Re2P contact on InAlAs2(001); r2SCAN with HSE06 band edges (remark: this method failed its lab check); n-type SBH 0.49 eV; p-type SBH 0.87 eV
Pnma PtSi(011) on I4/mcm TlInSe2(110); r2SCAN+rVV10 with HSE06 band edges (remark: this method failed a lab check: a barrier's change between two metals on one substrate); n-type SBH -0.09 eV
rhombohedral As(0001) deposited on hexagonal ZnS(0001)A [4H polytype]; r2SCAN+rVV10 with HSE06 band edges (remark: this method failed a lab check: a barrier's change between two metals on one substrate); n-type SBH 2.27 eV; p-type SBH 1.17 eV
single-layer BiOBr in contact with Al(100); r2SCAN+rVV10 with HSE06 band edges (remark: this method failed a lab check: a barrier's change between two contacts, against spectra); n-type SBH -0.411 eV
single-layer Bi2Se3 in contact with W(111); r2SCAN+rVV10 with HSE06 band edges (remark: the sheet didn't stay whole; this method failed a lab check: a barrier's change between two contacts, against spectra); n-type SBH -0.596 eV
single-layer PbI2 in contact with VSe2; r2SCAN+rVV10 with HSE06 band edges (remark: this method failed a lab check: a barrier's change between two contacts, against spectra); n-type SBH 0.847 eV
La2Sn5 contact on Ge(100); r2SCAN with HSE06 band edges (remark: this method failed its lab check); n-type SBH 0.38 eV; p-type SBH 0.28 eV
4H-SiC channel with an amorphous Al0.7Ga0.3O1.5 dielectric; r2SCAN with hybrid band edges (remark: a learned potential made the glass; this method failed a lab check: barrier for electrons); conduction band offset ΔE_c (positive if lower in 4H-SiC) 0.108 eV
Zr3Si2 contact on Cd2SeTe(001); r2SCAN with HSE06 band edges (remark: this method failed its lab check); n-type SBH -0.10 eV
cubic HoAs(100) deposited on cubic PbF2(110); r2SCAN+rVV10 with HSE06 band edges (remark: this method failed a lab check: a barrier's change between two metals on one substrate; 4f levels left out); n-type SBH 0.82 eV
Hf2Cu contact on CdZnTe2(001); r2SCAN with HSE06 band edges (remark: this method failed its lab check); n-type SBH 0.17 eV; p-type SBH 1.30 eV
tetragonal ZrH2(101) deposited on tetragonal Pb2ZrTiO6(110) [perovskite (100)]; r2SCAN+rVV10 with HSE06 band edges (remark: this method failed a lab check: a barrier's change between two metals on one substrate); n-type SBH 0.01 eV; p-type SBH 3.10 eV
hexagonal Ti5Si3(10-10) deposited on monoclinic BiVO4(010); r2SCAN+rVV10 with HSE06 band edges (remark: this method failed a lab check: a barrier's change between two metals on one substrate); n-type SBH 0.22 eV
orthorhombic Cu2GeTe3(010) deposited on tetragonal Pb2ZrTiO6(100) [perovskite (110)]; r2SCAN+rVV10 with HSE06 band edges (remark: this method failed a lab check: a barrier's change between two metals on one substrate); n-type SBH 1.52 eV; p-type SBH 1.59 eV
Mg2Er contact on ZnO(000-1); r2SCAN with HSE06 band edges (remark: this method failed its lab check; 4f levels left out); n-type SBH -0.18 eV
orthorhombic Cu3Ge(100) deposited on cubic PbSe(111); r2SCAN+rVV10 with HSE06 band edges (remark: this method failed a lab check: a barrier's change between two metals on one substrate); n-type SBH 0.21 eV; p-type SBH -0.06 eV